DFT results

With ωB97M-V/SMD//B3LYP-D4, we obtain for the intermediate in the aqueous cleavage of the Zr-O bond of Zr(OH)2F-OZr(OH)3 (a cluster model of ZrO2) by HF (3 further explicit waters, etchant at 1 mol/L, a path on which the metal first binds the new group; at this point: with the bond whole and a new group other than water on the metal) a bond order (Wiberg) of the Zr–O linkage to the departing fragment of 0.17, an intrinsic atomic orbital (IAO) charge on the Zr center of 1.81 e and an intrinsic atomic orbital (IAO) charge of the departing oxygen of -0.67 e.
Calculations on Gd-substituted wurtzite Al0.67Sc0.33N (2.08% cation-site substitution) (cell and ions relaxed to zero stress, single Al31Sc16GdN48 SQS cell) with GGA-PBEsol (remark: not checked against measurements) yield a cell parameter a of 3.284 Å and a lattice constant c of 4.982 Å.
With HSE06 on r2SCAN geometries, we obtain for an In atom (neighbours O at 2.16, 2.21, 2.23, 2.24 and 2.37 Å; H at 1.87 Å; nearest metal Ga at 3.12 Å; 1.87 Å from the defect) at interstitial H (charge -1; as H on metal; nearest metals In at 1.9 Å, In at 2.0 Å, Ga at 2.8 Å, Ga at 3.0 Å and In at 3.5 Å) in amorphous 3:2:1 indium-gallium-zinc oxide (remark: such values missed their lab check, which had only other elements; a learned potential made the glass; the structure isn't a minimum in HSE06; usually not the lowest form at this charge) a ¹¹⁵In quadrupole coupling C_Q (eQV_zz/h) of 215 MHz and an electric-field-gradient (EFG) asymmetry η of 0.84.
Calculations on the etch step (*Ge)(*GeH)(*Si)SiF + HF(g) + H2O(g) → (*GeH)(*Si)SiF2 + *GeH + H2O(g) (HF breaking the Si-Ge back bond, with H2O as the proton's relay) on (100) surface of Si0.5Ge0.5 in the 2×1 reconstruction with one H at each end of every dimer (1.22 nm² surface cell, reaction at Si breaking its 2.39 Å bond, initial-state bond distances 1.61 Å (F), 2.36 Å (Si), 2.39 Å (Ge) and 2.46 Å (Ge)) with r2SCAN+rVV10 (remark: one random arrangement of the alloy) yield an E_coads(with ZPE) − E_coads(without ZPE) for both molecules before reaction of 0.16 eV and a ZPE(separated products) − ZPE(separated reactants) of 0.01 eV.
Calculations on *SiH3Br → *SiH3 + *Br on NbSi2(10-12) (Si-terminated) with harmonic transition-state theory on RPBE//rev-vdW-DF2 (remark: it probably has a faster way to split) yield a log10 of the forward rate constant in s⁻¹ at 200 °C of 11.1, a log10 of the forward rate constant in s⁻¹ at 300 °C of 11.3, a log10 of the forward rate constant in s⁻¹ at 400 °C of 11.5, a log10 of the reverse rate constant in s⁻¹ at 300 °C, per site at unit coverages of 5.9 and a log₁₀ of the surface reaction probability per collision from the gas phase at 300 °C of -3.6.
Calculations on antipolar orthorhombic (Pbca) Hf0.5Zr0.5O2 doped with 6.25 cat.% La, charge-compensated by oxygen vacancies on 1.56% of the O sites (film constrained in plane to the (111) net of the polar phase, biaxially strained by -2%, own lowest-energy orientation, alloy modeled by one Hf15Zr15La2O63 SQS) with LDA (remark: not checked against measurements) yield a min(a_pc, b_pc, c_pc) of 4.959 Å, an intermediate pseudo-cubic cell parameter of 5.017 Å and a pseudocubic long-axis length of 5.184 Å.
Calculations on an O vacancy in amorphous InGaZnO4 (168-atom sample no. 5) with DD-PBE0 + transition-state theory with r2SCAN prefactors (remark: a learned potential made the glass; not checked against measurements; corrected for the glass's own relaxation) yield a log10 of the defect diffusivity in cm²/s, charge +2, 100 °C of -17.6, a log10 of the defect diffusivity in cm²/s, charge +2, 200 °C of -14.2, a log10 of the defect diffusivity in cm²/s, charge +2, 300 °C of -12.0 and a log10 of the defect diffusivity in cm²/s, charge +2, 400 °C of -10.4.
Calculations on COS adsorbed on bare NiAl(110) (coverage 1.08 per nm², intact) with r2SCAN+rVV10 (remark: at best metastable, as a reacted form is lower in r2SCAN+rVV10) yield a distortion energy of the surface on adsorption of 0.36 eV, an adsorbate deformation energy of 3.54 eV, a ΔE_int of the deformed adsorbate and slab of -5.10 eV, a non-local dispersion part of the adsorption energy of -0.30 eV, a change in zero-point vibrational energy on adsorption of 0.00 eV and an ω_max of the adsorbate (harmonic) of 1229 cm⁻¹.